## RhKRb<sub>2</sub>H<sub>6</sub> (Fm-3m, no. 225)
r2SCAN + spin-orbit coupling results
VB split-off energy: 0.21 eV
VB spin splitting: 0.00 meV
α (VB spin splitting): 0.00 eV Å
spin splitting of the conduction band: 0.00 meV
spin-splitting parameter α of the conduction band: 0.00 eV Å

## ScY<sub>3</sub>Cs<sub>4</sub>Se<sub>8</sub> (R-3m, no. 166)
r2SCAN + spin-orbit coupling results
VB split-off energy: 0.41 eV
VB spin splitting: 0.00 meV
α (VB spin splitting): 0.00 eV Å
spin splitting of the conduction band: 0.00 meV
spin-splitting parameter α of the conduction band: 0.00 eV Å

## barium hafnium sulfide (Pm-3m, no. 221)
r2SCAN + spin-orbit coupling results
VB split-off energy: 0.046 eV
VB spin splitting: 0.00 meV
α (VB spin splitting): 0.00 eV Å
CB split-off energy: 0.22 eV
spin splitting of the conduction band: 0.00 meV

## CaSr<sub>5</sub>O<sub>6</sub> (C2/m, no. 12)
r2SCAN + spin-orbit coupling results
VB split-off energy: 0.058 eV
VB spin splitting: 0.00 meV
α (VB spin splitting): 0.00 eV Å
spin splitting of the conduction band: 0.00 meV
spin-splitting parameter α of the conduction band: 0.00 eV Å